Formula; Space group; System; Theory; Remark; Result; experiment
MoNbSi4; Amm2; -; PBEsol; -; formation enthalpy -0.36 eV atom⁻¹; -
ordered In0.625Ga0.375; Pmmm; -; revTPSS; doubtful: it includes the strain energy of another functional's geometry; formation enthalpy 0.02 eV atom⁻¹; -
CaF2; Pnnm; -; PBEsol; -; "Voigt–Reuss–Hill shear modulus 23.81 GPa; Young's modulus (Voigt–Reuss–Hill average) 63.97 GPa; Poisson's ratio (Hill) 0.343; polycrystalline longitudinal sound velocity 6.018 km s⁻¹; speed of sound (shear waves, polycrystal) 2.939 km s⁻¹"; "CaF2 (Fm-3m): Young's modulus = 110 GPa, Poisson's ratio = 0.28 (single crystal, typical value); CaF2 (cubic, Fm-3m): shear modulus = 42 GPa (293 K, polycrystal average from single-crystal data); CaF2 (fluorite, Fm-3m): longitudinal speed of sound = 6.674 km/s (295.5 K, Hill average of single-crystal constants, pulse ultrasonic), transverse speed of sound = 3.66 km/s (polycrystal)"
Bi3SbS3Te3; -; ultrathin sheet, -2% biaxial strain in its plane; PBE+D3; -; calculated lowest direct bandgap 1.180 eV; -
LaSi2NbO8; I-4m2; +0.75% biaxial strain in the (001) plane; PET-OMat-S (machine-learned potential); -; "E_strain 1.156 meV/atom; ⟨σ∥⟩ (tension positive) 1.992 GPa"; -
CrTeMoO9; Amm2; -; PBE; -; "unit-cell parameter a 3.655 angstrom; length of lattice vector b 5.496 angstrom; length of lattice vector c 16.50 angstrom; density ρ 4.202 g/cc; average nearest-neighbor distance 1.777 angstrom"; -
GeSiO4; Cmmm; +2% biaxial strain in the (001) plane; WC; -; calculated electronic band gap 2.77 eV; -
TaVSn2S6TeSe; P3m1; +0.8% biaxial strain in the (0001) plane; rVV10; -; net magnetic moment μ 0.10 μ_B/atom; -
GeZr2TiO8; C222; -; r2SCAN; -; calculated electronic band gap 3.32 eV; -
GeSi3O8; C2/m; -1% uniaxial strain along [001]; HSE06@PBE; -; calculated lowest direct bandgap 6.263 eV; -
WMoN2; Pmm2; +4.5% biaxial strain in the (010) plane, other dimensions held; PBE; -; "average nearest-neighbor distance 2.224 angstrom; smallest first-neighbour distance of nitrogen 2.197 angstrom; maximum distance from N to its first-shell neighbors 2.328 angstrom"; -
Mg5Se2Te3; C2/m; -; PBE0; -; calculated lowest direct bandgap 2.260 eV; -
ordered InP0.75As0.25; Cm; -; PET-OMat-S (machine-learned potential); -; formation enthalpy -0.23 eV atom⁻¹; -
α-cristobalite SiO2; P4_12_12; +2.25% shear strain between [110] and [001]; r2SCAN; -; "E_strain 1.702 meV/atom; shear stress 1.694 GPa"; -
paraelectric LiNbO3; -; at 1.5 GPa; LDA; doubtful; orientationally averaged effective hole mass (harmonic average) 1.727 m_e; -
ZnPb3O4; I4mm; -; PBE+D3(BJ); -; average volume per atom 19.1 Å³ per atom; -